Task: estimate the PBEsol + harmonic transition-state theory on rescaled r²SCAN geometries and vibrations result for phosphorus interstitial migration in cubic wolfram (W) (Pm-3n, no. 223) (at 1 bar P2, assuming a dilute solution and no compound formation) (remark: not checked against measurements).
Answer: common logarithm of the permeability coefficient in atoms per metre per second at 100 °C -24.0, common logarithm of the permeability coefficient in atoms per metre per second at 400 °C -5.4 and common logarithm of the permeability coefficient in atoms per metre per second at 800 °C 3.2

Q: What does r²SCAN + harmonic transition-state theory give for bromine interstitial migration in cubic scandium trialuminide (Al3Sc) (Pm-3m, no. 221) (ground state Br on an Al site with the Al atom pushed out, 1 bar each of HBr and H2, dilute limit, no compound formation) (remark: not checked against measurements; the small cell strains the saddle, raising its energy)?
A: The common logarithm of the permeability coefficient in atoms per metre per second at 100 °C is -68.3, the common logarithm of the permeability coefficient in atoms per metre per second at 400 °C is -30.2 and the common logarithm of the permeability coefficient in atoms per metre per second at 800 °C is -12.5.

Task: estimate the RPBE + harmonic transition-state theory on rescaled r²SCAN geometries and vibrations result for sulfur interstitial migration in cubic platinum dialuminide (PtAl2) (Fm-3m, no. 225) (S_Pt at rest (Pt ejected), p(S2) = 1 bar, infinite dilution, compound formation suppressed) (remark: not checked against measurements; the lowest interstitial has a host atom off its site, which may take a high barrier to reach; in the undisturbed crystal it would dissolve less, bind to vacancies much more strongly and perhaps move faster; beyond the dilute limit, so only a formal value).
Answer: common logarithm of the permeability coefficient in atoms per metre per second at 100 °C -4.1 and common logarithm of the permeability coefficient in atoms per metre per second at 400 °C 5.6